Calculated properties

non-crystalline In-Zn oxide of metal composition In:Zn = 1:2, Zn atom (bonded to 5 O; 2.15 Å from the defect) at an O vacancy (charge 0; the missing O was bonded to 2 In and 3 Zn; nearest metals Zn at 2.0 Å, In at 2.0 Å, Zn at 2.1 Å, In at 2.2 Å and Zn at 2.5 Å)
functional: r²SCAN
remark: not checked against measurements; a learned potential made the glass; it may ionize in a larger cell; with the core hole its sign may differ
ΔE_B(Zn 1s, initial state) with respect to the pristine-film Zn average: 0.31 eV
Zn 1s binding energy shift in the initial-state approximation, relative to the same atom without the defect: 0.27 eV

non-crystalline In-Zn oxide of metal composition In:Zn = 1:5, Zn atom (with a share of the trapped electrons; neighbours O at 2.01, 2.05 and 2.21 Å; nearest metal Zn at 2.68 Å; 2.54 Å from the defect) at interstitial H (charge -1; as a hydroxyl; nearest metals In at 2.3 Å, Zn at 2.4 Å, Zn at 2.5 Å, Zn at 2.5 Å and Zn at 2.6 Å)
functional: r²SCAN
remark: not checked against measurements; a learned potential made the glass; metals trap two of the electrons, and in HSE06 such forms are almost never as stable as charge +1; without the cell's charged background, about 0.2 eV higher per unit of positive charge; with the core hole its sign may differ
ΔE_B(Zn 1s, initial state) with respect to the pristine-film Zn average: 1.14 eV
Zn 1s binding energy shift in the initial-state approximation, relative to the same atom without the defect: 0.19 eV

amorphous InGaZnO4, Zn atom (bonded to 5 O; 3.62 Å from the defect) at interstitial H (charge +1; as a hydroxyl; nearest metals Ga at 2.4 Å, Ga at 2.5 Å, In at 2.5 Å, In at 2.6 Å and Zn at 3.3 Å)
functional: r²SCAN
remark: not checked against measurements; a learned potential made the glass; without the cell's charged background, about 0.2 eV higher per unit of positive charge; with the core hole its sign may differ
ΔE_B(Zn 1s, initial state) with respect to the pristine-film Zn average: 0.21 eV
Zn 1s binding energy shift in the initial-state approximation, relative to the same atom without the defect: 0.24 eV

non-crystalline Ga-Zn oxide of metal composition Ga:Zn = 1:1, Zn atom (neighbours O at 1.96, 2.04 and 2.35 Å; H at 1.60 Å; nearest metal Ga at 2.64 Å; 1.6 Å from the defect) at an O vacancy holding one H (charge -1; as H on metal; the missing O was bonded to 1 Ga and 3 Zn; nearest metals Ga at 1.5 Å, Zn at 1.7 Å, Zn at 1.8 Å, Zn at 2.0 Å and Ga at 3.3 Å)
functional: r²SCAN
remark: not checked against measurements; a learned potential made the glass; metals trap two of the electrons, and in HSE06 such forms are almost never as stable as charge +1; without the cell's charged background, about 0.2 eV higher per unit of positive charge; with the core hole its sign may differ
ΔE_B(Zn 1s, initial state) with respect to the pristine-film Zn average: 1.19 eV
Zn 1s binding energy shift in the initial-state approximation, relative to the same atom without the defect: 0.86 eV

amorphous In-Ga-Zn-O (In:Ga:Zn = 1:2:1), Zn atom (bonded to 5 O; 2.73 Å from the defect) at interstitial H (charge -1; as a hydroxyl; nearest metals Zn at 2.4 Å, Ga at 2.5 Å, Zn at 2.6 Å, Ga at 2.7 Å and Zn at 2.7 Å)
functional: r²SCAN
remark: not checked against measurements; a learned potential made the glass; it may ionize in a larger cell; metals trap two of the electrons, and in HSE06 such forms are almost never as stable as charge +1; without the cell's charged background, about 0.2 eV higher per unit of positive charge; with the core hole its sign may differ
ΔE_B(Zn 1s, initial state) with respect to the pristine-film Zn average: -0.08 eV
Zn 1s binding energy shift in the initial-state approximation, relative to the same atom without the defect: 0.04 eV

amorphous In-Ga-Zn-O (In:Ga:Zn = 2:1:3), Zn atom (bonded to 4 O; 3.91 Å from the defect) at interstitial H (charge -1; as a hydroxyl; nearest metals Ga at 2.4 Å, Zn at 2.5 Å, Zn at 2.5 Å, In at 2.5 Å and Zn at 2.6 Å)
functional: r²SCAN
remark: not checked against measurements; a learned potential made the glass; it may ionize in a larger cell; metals trap two of the electrons, and in HSE06 such forms are almost never as stable as charge +1; includes a lasting rearrangement of the glass; without the cell's charged background, about 0.2 eV higher per unit of positive charge; with the core hole its sign may differ
ΔE_B(Zn 1s, initial state) with respect to the pristine-film Zn average: -0.12 eV
Zn 1s binding energy shift in the initial-state approximation, relative to the same atom without the defect: -0.14 eV

amorphous In-Ga-Zn oxide (In:Ga:Zn = 1:1:2), Zn atom (with a share of the trapped electrons; neighbours O at 1.93, 2.01 and 2.04 Å; nearest metal Zn at 2.47 Å; 2.51 Å from the defect) at interstitial H (charge -1; as a hydroxyl; nearest metals Ga at 2.3 Å, Zn at 2.4 Å, Zn at 2.5 Å, Ga at 2.6 Å and In at 2.8 Å)
functional: r²SCAN
remark: not checked against measurements; a learned potential made the glass; metals trap two of the electrons, and in HSE06 such forms are almost never as stable as charge +1; includes a lasting rearrangement of the glass; without the cell's charged background, about 0.2 eV higher per unit of positive charge; with the core hole its sign may differ
ΔE_B(Zn 1s, initial state) with respect to the pristine-film Zn average: 0.88 eV
Zn 1s binding energy shift in the initial-state approximation, relative to the same atom without the defect: 0.81 eV

amorphous In-Ga-Zn-O (In:Ga:Zn = 2:2:1), Zn atom (bonded to 4 O; 3.28 Å from the defect) at interstitial H (charge -1; as H on metal; nearest metals In at 1.8 Å, Ga at 1.9 Å, Zn at 3.3 Å, In at 3.4 Å and In at 3.4 Å)
functional: r²SCAN
remark: not checked against measurements; a learned potential made the glass; usually not the lowest form at this charge; includes a lasting rearrangement of the glass; without the cell's charged background, about 0.2 eV higher per unit of positive charge; with the core hole its sign may differ
ΔE_B(Zn 1s, initial state) with respect to the pristine-film Zn average: 0.13 eV
Zn 1s binding energy shift in the initial-state approximation, relative to the same atom without the defect: -0.39 eV

amorphous In-Ga-Zn-O (In:Ga:Zn = 4:1:1), Zn atom (bonded to 5 O; to 4 O without the defect; 3.39 Å from the defect) at an O vacancy (charge +2; the missing O was bonded to 3 In and 1 Zn; nearest metals In at 2.4 Å, In at 2.6 Å, Zn at 2.6 Å, In at 2.7 Å and In at 3.3 Å)
functional: r²SCAN
remark: not checked against measurements; a learned potential made the glass; without the cell's charged background, about 0.2 eV higher per unit of positive charge; with the core hole its sign may differ
ΔE_B(Zn 1s, initial state) with respect to the pristine-film Zn average: -0.29 eV
Zn 1s binding energy shift in the initial-state approximation, relative to the same atom without the defect: -0.28 eV

non-crystalline Ga-Zn oxide of metal composition Ga:Zn = 1:5, Zn atom (bonded to 4 O; 3.62 Å from the defect) at an O vacancy (charge 0; the missing O was bonded to 1 Ga and 2 Zn; nearest metals Ga at 1.6 Å, Zn at 1.6 Å, Zn at 1.7 Å, Zn at 3.2 Å and Ga at 3.3 Å)
functional: r²SCAN
remark: not checked against measurements; a learned potential made the glass; with the core hole its sign may differ
ΔE_B(Zn 1s, initial state) with respect to the pristine-film Zn average: -0.41 eV
Zn 1s binding energy shift in the initial-state approximation, relative to the same atom without the defect: -0.07 eV

amorphous In-Ga-Zn-O (In:Ga:Zn = 1:1:4), Zn atom (bonded to 4 O; to 5 O without the defect; 2.45 Å from the defect) at an O vacancy holding one H (charge -1; as H on metal; the missing O was bonded to 1 In and 3 Zn; nearest metals Ga at 1.5 Å, In at 1.8 Å, Zn at 2.5 Å, Zn at 2.6 Å and Zn at 3.3 Å)
functional: r²SCAN
remark: not checked against measurements; a learned potential made the glass; metals trap two of the electrons, and in HSE06 such forms are almost never as stable as charge +1; without the cell's charged background, about 0.2 eV higher per unit of positive charge; with the core hole its sign may differ
ΔE_B(Zn 1s, initial state) with respect to the pristine-film Zn average: 0.07 eV
Zn 1s binding energy shift in the initial-state approximation, relative to the same atom without the defect: 0.36 eV

amorphous In-Ga-Zn-O (In:Ga:Zn = 1:3:6), Zn atom (bonded to 4 O; 3.36 Å from the defect) at an O vacancy holding two H (charge 0; as two H on metals; the missing O was bonded to 1 Ga and 3 Zn; nearest metals Zn at 2.0 Å, Zn at 2.1 Å, Ga at 2.6 Å, Zn at 2.8 Å and Zn at 3.3 Å)
functional: r²SCAN
remark: not checked against measurements; a learned potential made the glass; with the core hole its sign may differ
ΔE_B(Zn 1s, initial state) with respect to the pristine-film Zn average: 0.45 eV
Zn 1s binding energy shift in the initial-state approximation, relative to the same atom without the defect: 0.08 eV